At the LDA (VWN) level, Mg6RhPt5 (Cmmm) (-4.5% uniaxial strain along [010]) shows a computed bandgap of 0.00 eV.